First-principles data

* KNaCaY2ZrSb2TeBr2 (space group P4/nmm, no. 129): DFT-LDA shear modulus 22 GPa, Young's modulus 57 GPa
* LiSn2Te3 (space group P4/mmm): DFT (r2SCAN) B0 40 GPa
* MgAl2Si10O24 (space group P1, no. 1): DFT (r2SCAN) shear modulus 15 GPa, Young's modulus 42 GPa
* WSi2P4 (space group P21/m, no. 11): DFT (r2SCAN) ΔEf -0.24 eV/atom
* Fe3InN (space group Pm-3m, no. 221): DFT (r2SCAN) net magnetic moment μ 0.00 μB per atom
* GaRh3O6(01-12) surface (space group R3, no. 146): DFT (r2SCAN) (remark: may be polar) surface energy σ 1.61 J/m^2
* CaReO4 (space group Cmcm, no. 63): DFT (r2SCAN) mean atomic volume 13.0 A^3/atom
* NbAsO4 (space group P21/c, no. 14): DFT (r2SCAN) mean atomic volume 13.6 A^3/atom
* BaLa2O4 (space group Pnma, no. 62): r²SCAN+rVV10 shear modulus 42 GPa, Young's modulus 108 GPa
* LuY4Co4Al3 (space group Cmcm): DFT (r2SCAN) mean atomic volume 19.8 A^3/atom
* Ta2WO8 (space group Cmcm, no. 63): hybrid DFT (HSE06) computed lowest direct bandgap 3.20 eV, computed Eg (with SOC) 3.12 eV
* LiPtIn2(331) surface (space group Fm-3m, no. 225): r²SCAN+rVV10 (remark: perhaps lowered by a distortion) surface energy σ 0.96 J/m^2